Simulation summary

Q: What does r2SCAN+rVV10 give for the reaction S-S + H2O → S-OH + H-S of one molecule with one S-S bond in amorphous GeS2 (at one 2.05 Å bond picked as typical, with the attacked S bonded to 1 S and 1 Ge, and the leaving S to 1 S and 1 Ge at an angle of 101° to the bond, with the molecule beside it, before it reacts) (remark: a learned potential made the glass)?
A: The Bader charge of the attacked S is -0.27 e, the Bader charge of the leaving S is -0.32 e, the Bader charge of the molecule's O is -1.26 e and the Bader charge of the transferred H is 0.60 e.